LAK on r2SCAN geometries predicts that a Ga atom (bonded to 4 O; 3.19 Å from the defect) at an O vacancy holding one H (charge +1; as H on metal; the missing O was bonded to 2 Ga and 1 Zn; nearest metals Ga at 1.9 Å, Zn at 2.0 Å, Ga at 2.5 Å, Ga at 2.5 Å and Zn at 3.5 Å) in amorphous Ga-Zn oxide (Ga:Zn = 2:1) (remark: such values missed their lab check; a learned potential made the glass; includes a lasting rearrangement of the glass) has a C_Q (e²qQ/h) of ⁷¹Ga of 18.3 MHz.
DD-r2SCAN predicts that the Rh_i defect in monoclinic hafnium(IV) oxide (lowest-energy configuration for each charge state) (remark: not checked against measurements) has a (+/2+) thermodynamic transition level above the valence band edge of 2.74 eV, a rate of change with pressure of ET − EV for the (+2/+1) level of 11 meV/GPa and a d[EC − ε(+2/+1)]/dP of -3 meV/GPa.
r2SCAN on r2SCAN+rVV10 geometries predicts that a surface W atom (bonded to 10 W, and to F of the adsorbate; level with the adsorbate-free surface's top heavy atom; one of 2 alike) beside reacted CF2 (split into CF (on W) and F (on W)) on bare (110)-oriented tungsten surface (θ = 0.88 nm⁻²) (remark: other products may be lower) has a ground-state partial charge on W from Bader analysis of 0.21 e and a net Bader charge of the core-ionized tungsten atom, core-hole charge included of -0.35 e.
LAK on r2SCAN geometries predicts that an O atom (bonded to 1 In and 2 Ga; 3.59 Å from the defect) at an O vacancy (charge 0; the missing O was bonded to 1 In, 1 Ga and 1 Zn; nearest metals Ga at 1.7 Å, Zn at 1.7 Å, In at 2.9 Å, Ga at 3.1 Å and Ga at 3.2 Å) in amorphous In-Ga-Zn-O (In:Ga:Zn = 1:2:1) (remark: such values missed their lab check; a learned potential made the glass; includes a lasting rearrangement of the glass) has a nuclear quadrupole coupling constant C_Q of ¹⁷O of 4.25 MHz.
r2SCAN-D4/SMD//B3LYP-D4 gives H3PO4 attack with Si–N bond breaking at the SiF2-NH site of a SiF2NH(SiH2NH)3 ring cluster representing silicon nitride in aqueous medium (associative attack at 1 molar etchant, with 3 more water molecules included explicitly) (remark: this method missed its lab check) a G_rel of the reactant complex (RC) at 25 °C, with the infinitely separated reactants set to zero of 18.8 kJ/mol, a ΔG‡(TS1) vs. separated reactants (Si–O formation + H transfer, 25 °C) of 45.7 kJ/mol, a free-energy difference at 25 °C (first intermediate, an adduct, minus separated reactants) of -10.3 kJ/mol, a Gibbs free energy change from the separated reactants to the second intermediate, an adduct, at 25 °C of -7.7 kJ/mol, a relative free energy of TS2 at 25 °C (Si-N cleavage, separated reactants taken as zero) of 19.9 kJ/mol and a Gibbs energy ΔG of the post-reactive complex relative to the reactants at infinite separation (25 °C) of -43.1 kJ/mol.
DFT-r2SCAN gives the recoil ejection of F from the surface of clean Ru(0001) surface after addition of 4.0 F/nm² (outward normal impulse on the fluorine atom, bound to the surface via 3 ruthenium neighbors and recessed 0.01 Å from the highest atom, 0.76 nm² simulation cell at 0 K) a mean length of its F-Ru bonds to the surface before the kick of 2.26 Å, a net Bader charge of the kicked fluorine atom prior to recoil of -0.66 e and a pre-recoil average Bader net charge of the ruthenium atoms bonded to it of 0.15 e.
r2SCAN+rVV10 gives the reaction Si-O + CH3OH → Si-OCH3 + H-O of one molecule with one Si-O bond in HfSiO4 (amorphous) (at one 1.59 Å bond picked for a low product, with the attacked Si bonded to 4 O, and the leaving O to 1 Si and 1 Hf at an angle of 103° to the bond, at the transition state) (remark: a learned potential made the glass; leaves out any barrier to the bond's final parting) a net Bader charge of the silicon atom under attack of 3.24 e, a Bader charge of the leaving oxygen of -1.41 e, an atoms-in-molecules (AIM) net charge of the molecule's oxygen of -1.31 e and a net atomic charge of the transferred H from Bader analysis of 0.64 e.
rev-vdW-DF2 gives the reaction Al(C2H5)F2* → Al(C2H5)F* + F* on Al/Ru-terminated RuAl(110) a stretched Al-F bond length in the TS geometry (bond breaking) of 2.79 Å, a magnitude of the imaginary frequency at the transition state in the rigid-slab approximation of 87 cm-1, a q_Bader(ads) at the TS of -0.14 e and a zero-point vibrational energy correction to the forward reaction barrier of -0.02 eV.
r2SCAN+rVV10 gives the band of the Al-F stretch of F bonded to two Al (mixed with the symmetric Al-F stretch of F bonded to two Al; motion of the slab's own bonds; 20 modes per cell) on fluorinated α-Al2O3(0001), with 15.3 bridging F per nm² (1.4 nm² surface cell) (remark: not checked against measurements) an out-of-plane IR intensity per cell of 0.0 km/mol.
rev-vdW-DF2 gives CH3CH2OH* → CH2CH2OH* + H* on Mo(110) precovered with 1.8 CH2CHCHCH2/nm² (supercell area of 1.12 nm²) (remark: this method missed its lab check on clean surfaces' barriers; the layer has a lower arrangement that the search missed; any barrier to entering the layer is left out) a transition-state energy referenced to the vapor-phase reactant of -0.05 eV.
DFT-r2SCAN predicts that a Zn atom (bonded to 4 O; 2.10 Å from the defect) at an O vacancy holding one H (charge +1; as H on metal; the missing O was bonded to 4 Zn; nearest metals Zn at 1.9 Å, Zn at 2.0 Å, Zn at 2.1 Å, Zn at 2.1 Å and Zn at 3.5 Å) in amorphous In-Zn oxide (In:Zn = 1:5) (remark: not checked against measurements; a learned potential made the glass; without the cell's charged background, about 0.2 eV higher per unit of positive charge; with the core hole its sign may differ) has a ΔEB(Zn 1s, initial state) with respect to the pristine-film Zn average of 0.57 eV and an initial-state Zn 1s core-level shift (CLS) from the same atom's binding energy in the pristine structure of 0.23 eV.
r2SCAN+rVV10 gives a C atom (bonded to 3 H and Al) of intact adsorbed AlMe2(OiPr) on TaN(100) (cubic, clean, distorted) (θ = 0.65 nm⁻²) (remark: the thin slab distorts; the surface is metastable, as it has a lower form) a shortest C–H bond of 1.09 Å, a longest C–H bond length of 1.10 Å, a length of the C–Al bond of 1.95 Å and a height relative to the topmost heavy atom of the surface before adsorption of 3.6 Å.